Simulation summary

a-SiN:H with 20 at.% H (Si<sub>44</sub>N<sub>62</sub>H<sub>26</sub> model), reaction Si-H + CH3OH → Si-OCH3 + H2 of one molecule with one Si-H bond, at one 1.47 Å bond picked for a low transition state, with the attacked Si bonded to 1 H and 3 N, and the leaving H to 1 Si, in the product; r2SCAN+rVV10 (remark: the glass is a bond-switching model); Si···O separation of the attacked centre and the guest molecule's O: 1.63 Å